crystal, system, theory, remark, result
Si(001)-2x1:H, "reaction Si2H6(g) + H* → SiH3* + SiH4(g) (exchange with a surface group; the molecule's Si atom gives one of its own H atoms to the leaving group, and takes the surface's) at a surface Si atom, 2.36 nm² cell", r²SCAN+rVV10, -, "ΔE_ZPE of the intrinsic activation barrier (adsorbed state → TS) -0.05 eV; zero-point energy correction to the transition-state energy relative to the separated reactants -0.01 eV; change in zero-point energy on adsorption, before reaction 0.04 eV; zero-point correction to ΔE_rxn, from the separated reactants to the separated products -0.01 eV"
amorphous SiO2 with 4.1×10¹⁴ OH/cm², "reaction O-H* + (O)2TaCl3* → (O)3TaCl2* + HCl (later ligand exchange; following O-H* + TaCl5 → O-TaCl4* + HCl and then O-H* + O-TaCl4* → (O)2TaCl3* + HCl; the grafted Ta is bonded to two O of the surface), 1.45 nm² cell", r²SCAN+rVV10, one patch of a glass that a learned potential made, ZPE contribution to the activation energy -0.12 eV
Si(110) surface with its remaining dangling bonds terminated by H, "reaction BH3(g) → BH2* + H* (dissociative adsorption; BH2 goes to the Ge atom and H to the Si atom) at two bonded surface atoms (bare Si and bare Ge), 1.25 nm² cell", r²SCAN+rVV10, -, "ΔE_ZPE of the intrinsic activation barrier (adsorbed state → TS) -0.05 eV; zero-point energy correction to the transition-state energy relative to the separated reactants 0.07 eV; change in zero-point energy on adsorption, before reaction 0.12 eV; zero-point vibrational contribution to the energy of reaction, with the separated reactants as the zero of energy and the product as the final state 0.07 eV"
otherwise hydrogen-covered silicon (001)-(2×1) surface, "reaction Si2H6(g) → SiH3* + SiH3* (dissociative adsorption; SiH3 goes to the As atom and SiH3 to the Si atom) at the two atoms of one dimer (bare Si and bare As), 2.36 nm² cell", r²SCAN+rVV10, -, "ΔE_ZPE of the intrinsic activation barrier (adsorbed state → TS) -0.06 eV; zero-point energy correction to the transition-state energy relative to the separated reactants -0.03 eV; change in zero-point energy on adsorption, before reaction 0.03 eV; zero-point vibrational contribution to the energy of reaction, with the separated reactants as the zero of energy and the product as the final state 0.04 eV"
otherwise H-covered Ge(110), "reaction H2O(g) → OH* + H* (dissociative adsorption) at two bonded surface atoms (bare Ge and bare Ge), 1.36 nm² cell", r²SCAN+rVV10, -, "ΔE_ZPE of the intrinsic activation barrier (adsorbed state → TS) -0.16 eV; zero-point energy correction to the transition-state energy relative to the separated reactants -0.06 eV; change in zero-point energy on adsorption, before reaction 0.10 eV; zero-point vibrational contribution to the energy of reaction, with the separated reactants as the zero of energy and the product as the final state -0.01 eV"